Computed values

Crystal & Symmetry & System & Theory & Remark & Result \\
\hline
reaction Mo(N(CH3)2)(NH3)* → Mo(N(CH3)2)* + NH3* on Mo/N-terminated β-Mo2N(001) & - & - & rev-vdW-DF2 & this method puts whole depositions too far uphill; the program warned about an electronic state & reaction energy E$_{rxn}$, non-interacting separate adsorbates 0.07 eV \\
SiO$_{2}$/Si(001) under 1.5% biaxial compressive strain & - & O atom (bonded to 1 H at 0.96 Å and 1 Si at 1.61 Å with an angle of 120°; 5.4 Å into the amorphous SiO2 from the interface) in a stack & HSE06 ΔSCF & atoms' shifts narrowly missed their lab check; one small model of the interface & O 1s binding energy shift relative to the average inside the amorphous SiO$_{2}$ -0.13 eV \\
amorphous InGaZnO4 of low density (4.75 g/cm³) & - & O atom (neighbours Ga at 1.86 Å (which has 4 O), Zn at 1.96 Å (4 O), In at 2.10 Å (4 O); 3.12 Å from the defect) at an O vacancy (charge +1; the missing O was bonded to 2 In and 1 Ga; nearest metals Ga at 1.9 Å, In at 2.0 Å, In at 2.5 Å, Ga at 3.3 Å and In at 3.7 Å) & r²SCAN & a learned potential made the glass; this form is never the stable one in HSE06 & N$_{s}$↑ − N$_{s}$↓ in the atom's PAW sphere 0.005 electrons; p component of the local spin magnetization in the PAW sphere 0.054 electrons \\
clean (0001) facet of Ru & - & tris(dimethylamino)silane adsorbed on a full inhibitor layer of (dimethylamino)trimethylsilane (bound by SiMe3(NMe2) → SiC5H14N* + ½ H2; 1.9 per nm²), less one molecule per cell,, 1.57 nm² periodic slab, gas held at 10 Pa & transition-state theory on optB88-vdW//r2SCAN+rVV10 & not checked against measurements; with estimated vibrations & log10(equilibrium coverage) of the molecularly adsorbed species at 250 °C, as a fraction of sites and with reactions neglected -2.2 \\
Sn-substituted Pbca ZrO$_{2}$ (antipolar orthorhombic), Sn/(all cations) = 18.8% & - & fully relaxed Zr$_{26}$Sn$_{6}$O$_{64}$ supercell, one special quasi-random structure & r2SCAN+rVV10 & - & effective coordination number around Sn 6.8; average bond distance of Sn to its bonded neighbors 2.132 Å; effective coordination number around Zr 6.8; average bond distance of Zr to its bonded neighbors 2.149 Å; effective coordination number around O 3.5; average bond distance of O to its bonded neighbors 2.144 Å \\
interstitial O in amorphous In-Zn oxide (In:Zn = 1:1) & - & at a site where it rests at charge 0 as a peroxide ion, with O bonded to Zn at 2.02 Å, In at 2.24 Å, and O bonded to In at 2.19 Å, In at 2.32 Å & DD-PBE0 & a learned potential made the glass; not checked against measurements, and a related check on crystals missed; a single hole may be bound too weakly; one site in one model; includes a lasting rearrangement of the glass & effective U parameter (correlation energy) -1.28 eV \\
interstitial F at the Σ3 (111)[1-10] symmetric tilt grain boundary in CsCl-type RhAl & - & one solute atom per 0.61 nm² & r²SCAN & not checked against measurements & E$_{seg}$,min (bulk interstitial reference in RhAl, negative = bound) -2.11 eV \\
ScAl7N8 & Cm & Ba on Sc's site, an ordered alloy & r2SCAN with HSE06 band edges & a further charge may be stable; this method missed its lab check & most positive stable charge 2 e; minimum stable charge q$_{min}$ -1 e \\
hydrogenated amorphous silicon nitride (SiN:H) with 20% H (modelled as Si44N62H26) & - & reaction Si-H + CH3OH → Si-OCH3 + H2 of one molecule with one Si-H bond, at one 1.47 Å bond picked as typical, with the attacked Si bonded to H at 1.47, N at 1.70, N at 1.73 and N at 1.78 Å, and the leaving H to 1 Si & transition-state theory on r2SCAN+rVV10 & not checked against measurements; the glass is a bond-switching model; no tunnelling or back reaction & log₁₀ A (pre-exponential factor A in s⁻¹, with zero-point correction, 900 °C) 12.9 \\
alpha-quartz silicon dioxide & - & complex formed by a germanium-on-silicon substitution and a carbon-on-oxygen substitution, charge -2, atom: C with 2 Si at 1.75 to 1.79 Å and 1 Ge at 1.81 Å, part of the defect & PBEsol ΔSCF on r2SCAN geometries & such values missed their lab check & C 1s core-level binding energy shift relative to substitutional C on the Si site in charge state 0 -11.30 eV \\
the gas-phase ion-pair formation e⁻ + PHEt → PH⁻ + C2H5⁺ + e⁻ & - & - & ωB97M-V//ωB97X-D3(BJ) & not checked against measurements & thermochemical onset at 0 K 9.77 eV \\
Al/Sc-terminated Al$_{3}$Sc(111) with adsorbed AlI & - & - & rev-vdW-DF2 & this method missed its lab check & adsorption energy ΔE$_{ads}$ (exothermic negative) -2.12 eV; ΔE$_{f}$ (vs. Al(s), HI(g), H$_{2}$(g)) -1.63 eV \\
gas-phase reaction Si(OH)(OtBu)3 → Si(OtBu)3 + OH & - & - & ωB97M-V//PBE0-D3(BJ) & not checked against measurements & enthalpy of bond dissociation at 298 K 584.2 kJ/mol; Gibbs free energy of reaction at 298 K and 1 bar 535 kJ/mol; Gibbs free energy of reaction at 500 K and 1 bar 501 kJ/mol; Gibbs free energy of reaction at 700 K and 1 bar 468 kJ/mol \\
MoSi2 & I4/mmm & C11b structure, in tension along [101], other stresses relaxed & r²SCAN & - & E$_{strain}$ at tensile strain ε = 1% 2.0 meV/atom; E$_{strain}$ at tensile strain ε = 2.5% 12.3 meV/atom; E$_{strain}$ at tensile strain ε = 5% 46.4 meV/atom; E$_{strain}$ at tensile strain ε = 7.5% 97.3 meV/atom; E$_{strain}$ at tensile strain ε = 10% 160.1 meV/atom \\
β-silicon nitride & - & tin-on-silicon substitution, q = -2, Sn relaxed off-site to a vacancy–interstitial-like geometry, no electron–phonon scattering, defect density 1e20 cm⁻³, isotropic average & r2SCAN + T-matrix and Boltzmann transport & this method missed its lab check on dopants that give free carriers; the defect's scattering is probably a little low; this method makes the pure crystal's conductivity far too high & excess thermal resistivity at room temperature 11 m K/kW \\
1,3-cyclohexadiene adsorbed on Ir(111) & - & 1.03 nm² cell, chd: 1,3-cyclohexadiene & optB88-vdW//rev-vdW-DF2 & not checked against measurements & adsorption energy per adsorbate averaged over the adlayer, 1.0 per square nanometre, negative if bound -2.38 eV; adsorption energy per adsorbate averaged over the adlayer, 1.9 per square nanometre, negative if bound -2.24 eV; adsorption energy per adsorbate averaged over the adlayer, 2.9 per square nanometre, negative if bound -2.07 eV \\
amorphous indium gallium zinc oxide with an atomic ratio of In:Ga:Zn = 1:1:4 & - & Zn atom (neighbours O at 1.94, 1.98 and 2.00 Å; nearest metal Ga at 2.80 Å; 1.84 Å from the defect) at an O vacancy (charge +1; the missing O was bonded to 1 Ga and 2 Zn; nearest metals Zn at 1.8 Å, Ga at 1.9 Å, Zn at 2.3 Å, Zn at 3.5 Å and Zn at 3.6 Å) & r²SCAN & a learned potential made the glass; this form is never the stable one in HSE06 & N$_{s}$↑ − N$_{s}$↓ in the atom's PAW sphere 0.039 electrons; p component of the local spin magnetization in the PAW sphere 0.043 electrons; l = 2 spin population in the atom's PAW augmentation sphere 0.006 electrons \\
bare C54-TiSi2(001) & - & tricarbonyl(cycloheptatriene)molybdenum adsorbed, 1.57 nm² cell & r2SCAN+rVV10 & a lower, reacted state exists; includes a rearrangement of the surface; the adsorbed molecule has a nearly broken bond; the slab has a lower form & shift in the slab cell's dipole moment caused by adsorption (positive end towards vacuum counted as positive) -0.05 e Å; change in work function upon adsorption 0.02 eV; zero-point correction to the adsorption energy, ΔE$_{ZPE}$ -0.06 eV; entropy of adsorption in the harmonic approximation at 250 °C and 1 bar -233 J/(mol K) \\
SiH$_{4}$ on Mo(111) & - & - & RPBE//rev-vdW-DF2 & the same calculation in rev-vdW-DF2 missed its lab check on binding energies; some starts fell apart, so it may be short-lived & ΔG of adsorption at 200 °C and a pressure of 10 Pa, harmonic adsorbate model 0.17 eV; ΔG of adsorption at 300 °C and a pressure of 10 Pa, harmonic adsorbate model 0.38 eV; ΔG of adsorption at 400 °C and a pressure of 10 Pa, harmonic adsorbate model 0.59 eV \\
an isolated pair of neutral Si and Sn atoms & - & lowest electronic state found, spin-unrestricted & scalar-relativistic r2SCAN & - & net number of unpaired spins at a separation of 1.3 Å 0.00; net number of unpaired spins at a separation of 1.4 Å 0.00; net number of unpaired spins at a separation of 1.5 Å 0.00; net number of unpaired spins at a separation of 1.6 Å 0.00; net number of unpaired spins at a separation of 1.8 Å 0.00; net number of unpaired spins at a separation of 2 Å 2 \\
amorphous-phase Ga$_{2}$O$_{3}$ & - & O atom (bonded to 3 Ga; 2.90 Å from the defect) at an O vacancy holding one H (charge -1; as H on metal; the missing O was bonded to 3 Ga; nearest metals Ga at 1.6 Å, Ga at 1.9 Å, Ga at 2.4 Å, Ga at 3.2 Å and Ga at 3.5 Å) & r²SCAN & not checked against measurements; a learned potential made the glass; metals trap two of the electrons, and in HSE06 such forms are almost never as stable as charge +1; without the cell's charged background, about 0.2 eV higher per unit of positive charge; with the core hole its sign may differ & O 1s BE shift (initial state only) vs. mean O BE of the defect-free film 0.15 eV; initial-state chemical shift of the O 1s XPS binding energy from the same atom's defect-free value 0.17 eV \\
hydroxylated (-111) surface of monoclinic HfO$_{2}$ with 2.3 terminal and 2.3 bridging OH groups per nm² & - & surface Hf atom (bonded to 6 O, and to N of the adsorbate; 1.5 Å below the adsorbate-free surface's top heavy atom; one of 2 alike) beside intact adsorbed SiH2(NHtBu)2, at a coverage of 0.76/nm² & PBEsol ΔSCF on r2SCAN+rVV10 geometries & its lab check passed, but had no case like this; its calibration, in a metal, may not carry over; less sure for a transition metal in a compound & Hf 4f7/2 XPS binding energy referred to the vacuum level of the surface before adsorption and calibrated to a single measured peak 20.92 eV \\
gas-phase reaction Hf(CH3O)3Cp + cyclo[OSiH2OSiH2] → Hf(OSiH2OSiH2OCH3)(CH3O)2Cp & - & second reactant: a molecular model of a siloxane ring of two Si; surface modeled: silica & ωB97X-D3(BJ) & - & TS entropy at 298 K and 1 bar relative to separated reactants (singlet pathway, step 2 of 2) -209.4 J/(mol K); zero-point part of the activation enthalpy with respect to the separated reactants in step 2 of the 2-step singlet mechanism 8.5 kJ/mol \\
the Lu vacancy on Lu-terminated C15 Al2Lu(100) & - & ideal cut, lowest-energy termination & PBEsol & the same calculation in r2SCAN missed its lab check on pure metals' adatoms; a lower path may exist; this ideal face wouldn't be stable in equilibrium & E$_{mig}$ along the faster of two orthogonal surface directions 2.11 eV; barrier height for defect migration along the slower of two perpendicular surface axes 2.82 eV \\
hafnium orthosilicate (HfSiO$_{4}$) & I4$_{1}$/amd, No. 141 & zirconium-on-hafnium substitution, Δμ$_{i}$ = 0 for all elements, relative to the elemental phases & r2SCAN with HSE06 band edges & not checked against measurements & defect formation energy E^f for a mid-gap Fermi level 0.17 eV; ground-state defect charge for E$_{F}$ − E$_{V}$ = E$_{g}$/2 0.00 e \\
RhMg$_{2}$ & I4/mmm, No. 139 & - & r2SCAN with spin–orbit coupling & not checked against measurements & (ħω_p,a)² 25.4 eV²; squared Drude plasma frequency (ħω_p)² along c 40.8 eV² \\
uncovered (110) face of tungsten & - & B atom (in BH3; bonded to 3 H, and to 3 W of the surface) of reacted B2H6 (split into BH3 (on W), BH2 (on W) and H (on W)), at a coverage of 0.88/nm² & PBEsol ΔSCF on r2SCAN+rVV10 geometries & its lab check passed, but had no case like this; other products may be lower & B 1s BE (vs. E$_{F}$, one-point calibration to experiment) 189.17 eV \\
Si(111), with one Cl on each top Si atom, after adsorbing 1.7 Cl per nm² & - & 1.15 nm² cell & r2SCAN+rVV10 & a rebuilt layer, which a real surface needn't reach & mean net atomic charge (Bader) before modification, surface Si that gains 1 added Cl neighbors -0.01 e; d$_{bb}$(Si–Si), mean over intact back bonds, before modification, surface Si bonded to 1 added Cl 2.354 Å; mean Si–Si back-bond length after modification, intact back bonds of surface Si bonded to 1 added Cl 2.321 Å \\
copper(I) oxide (Cu$_{2}$O) & Pn-3m, No. 224 & complex formed by hydrogen at an interstitial site and a vacancy on the oxygen sublattice, charge +1, D2d but nearly Td symmetry & RPBE at r2SCAN's lattice & the H fills the vacancy & average H–Cu bond length (4 bonds of the defect H, 72-site supercell, single k-point) 1.618 Å \\
amorphous In-Ga-Zn oxide (In:Ga:Zn = 3:1:2) & - & O atom (bonded to 1 Ga and 2 Zn; 3.90 Å from the defect) at interstitial H (charge -1; as a hydroxyl; nearest metals Zn at 2.2 Å, In at 2.4 Å, In at 2.6 Å, In at 2.7 Å and Ga at 3.0 Å) & r²SCAN & such values missed their lab check; a learned potential made the glass; metals trap two of the electrons, and in HSE06 such forms are almost never as stable as charge +1 & ¹⁷O QCC (C_Q) 3.95 MHz; electric field gradient asymmetry parameter 0.34 \\
P21/c HfO$_{2}$ with 6.25% of the cations replaced by Ce & - & in-plane cell vectors of the polar phase's (001) plane scaled by -3% biaxial strain, own orientation of lowest energy, one special quasi-random Hf$_{30}$Ce$_{2}$O$_{64}$ cell & r2SCAN+rVV10 & not checked against measurements & shortest pseudocubic lattice parameter 4.895 Å; median of the three pseudocubic lattice parameters 5.094 Å; longest cell edge in the pseudocubic setting 5.410 Å \\
amorphous indium gallium zinc oxide with an atomic ratio of In:Ga:Zn = 2:2:1 & - & O atom (bonded to 3 Ga; 3.52 Å from the defect) at interstitial H (charge -1; as H on metal; nearest metals In at 2.0 Å, Ga at 2.1 Å, In at 2.2 Å, Ga at 2.6 Å and Ga at 3.0 Å) & r²SCAN & such values missed their lab check; a learned potential made the glass; usually not the lowest form at this charge & ¹⁷O QCC (C_Q) 5.30 MHz; electric field gradient asymmetry parameter 0.25 \\